r²SCAN+rVV10//rev-vdW-DF2 run on the reaction MoO2Br2* → MoO2Br* + Br* on Mo(110) precovered with 10.7 CO per nm², 1.12 nm² cell (remark: the same calculation in rev-vdW-DF2 missed its lab check on clean surfaces' barriers; it may split as it lands; the saddle has no imaginary mode on a rigid slab) finished: E_a from the adsorbed reactant = 0.81 eV
RPBE//rev-vdW-DF2 run on decomposition of SiCl3CH3* into SiCl2CH3* and Cl* over Si/Ti-terminated TiSi2(131) in the C54 phase (lattice constants ordered a < b < c) finished: E_a from the adsorbed reactant = 0.41 eV, transition-state energy relative to the gas-phase reactant = 0.45 eV
r²SCAN+rVV10//rev-vdW-DF2 run on reaction Ru(chd)* → Ru(cyclo[CH2CHCHCHCHCH])* + H* on Al/Ru-terminated RuAl(110), chd: 1,3-cyclohexadiene (remark: the same calculation in rev-vdW-DF2 missed its lab check; the barrier may be too low, as DFT didn't follow the whole path; the slab's lower magnetic state isn't used) finished: E_a from the adsorbed reactant = 0.40 eV
optB88-vdW//rev-vdW-DF2 run on reaction Ni(EtCp)2* → Ni(cyclo[C(CHCH3)CHCHCHCH])(EtCp)* + H* on Al/Ni-terminated NiAl(110) precovered with 21.9 Ni per nm², surface cell area 1.64 nm² (remark: the same calculation in rev-vdW-DF2 missed its lab check on clean surfaces' barriers; the program warned about an electronic state) finished: E_a from the adsorbed reactant = 0.71 eV, transition-state energy relative to the gas-phase reactant = -1.71 eV
RPBE//rev-vdW-DF2 run on SiI3OCH(CH3)2* dissociation to SiI2OCH(CH3)2* + I* on the Ti5Si3(0001) surface exposing both Si and Ti (remark: the program warned about an electronic state; an adsorbate has partly split; it probably has a faster way to split) finished: E_a from the adsorbed reactant = 0.09 eV
rev-vdW-DF2 run on transfer of one hydrogen atom from NH3* to the surface, leaving NH2*, on Ir(211) initially covered with 1.6 EtCp groups/nm², surface cell area 1.82 nm² (remark: this method missed its lab check on clean surfaces' barriers) finished: E_a from the adsorbed reactant = 0.89 eV, reverse barrier height, E_b,rev, from products at infinite separation on the surface = 1.64 eV
optB88-vdW//rev-vdW-DF2 run on elementary step Al(Me-amd)(C2H5)* → Al(C2H5)* + Me-amd* on the Al-terminated Ni2Al3(10-11) surface, Me-amd: N,N'-dimethylacetamidinate (remark: the same calculation in rev-vdW-DF2 missed its lab check; DFT didn't follow the whole path) finished: E_a from the adsorbed reactant = 1.07 eV
r²SCAN+rVV10//rev-vdW-DF2 run on CH3CHCHC(CH3)O* dissociation to CH3CCHC(CH3)O* + H* on the CoSi2(110) surface exposing both Co and Si (remark: the same calculation in rev-vdW-DF2 missed its lab check) finished: E_a from the adsorbed reactant = 0.87 eV, transition-state energy relative to the gas-phase reactant = -1.54 eV